Calculated properties

| Compound | Symmetry | Theory | Calculated largest spacing between adjacent energy levels near the Fermi level [eV] | Calculated occupied-unoccupied gap [eV] |
|---|---|---|---|---|
| CuSnAsS4 | Imma | hybrid DFT (HSE06) | 0.673 | 0.673 |